Simulation summary

Q: What does PBE give for bixbyite In2O3 (Ia-3)?
A: The calculated electronic band gap is 1.14 eV.
Experimentally, it has a band gap of 2.6 eV (298 K, indirect).

Task: estimate the PBE result for GeSi7 (Cmm2) (at 3 GPa).
Answer: cell parameter a 3.851 Å, unit-cell parameter b 9.376 Å, c 9.439 Å, crystal density 2.623 g/cm3, ⟨dNN⟩ 2.343 Å and distance from silicon to the closest atom in its first coordination shell 2.331 Å

Q: What does PBEsol give for Cd5SSe4 (R3m) (+1% biaxial strain parallel to (001))?
A: The hole effective mass (harmonic mean over directions) is 0.154 mₑ, the total energy per atom referenced to zero strain is 1.263 meV per atom and the ⟨σ∥⟩ (tension positive) is 0.875 GPa.

Task: estimate the PBEsol result for CoNiGeSi (P21/m) (+2% biaxial strain in the (010) plane, other dimensions held).
Answer: ⟨dNN⟩ 2.305 Å, distance from nickel to the closest atom in its first coordination shell 2.311 Å and longest Ni–neighbour distance in the first coordination sphere 2.805 Å

Q: What does PBE+U give for Mn3O10P2 (P21/c)?
A: The heat of formation is -2.27 eV/atom.

Q: What does GW (G₀W₀@PBE) give for GeSi5 (P3m1)?
A: The calculated smallest direct gap is 1.892 eV.

Task: estimate the PBE result for AgTlI2 (P4/mmm).
Answer: crystal density 7.054 g/cm3, ⟨dNN⟩ 3.459 Å, cell parameter a 4.009 Å, c 8.292 Å and Ag-site bond length averaged over the 8 nearest neighbours 3.403 Å

Task: estimate the PET-OMat-S (machine-learned potential) result for HfN3Ti2 (Immm) (+2.4% strain applied along the [100] axis).
Answer: cell volume per atom 10.5 Å^3/atom